First-principles data

[PET-OMat-S (machine-learned potential)] Mg4RhPd2Ag in R-3m, +3% biaxial strain in the (0001) plane, other dimensions held: total energy per atom referenced to zero strain = 18.00 meV atom⁻¹, mean in-plane stress σ∥ (positive = tensile) = 5.441 GPa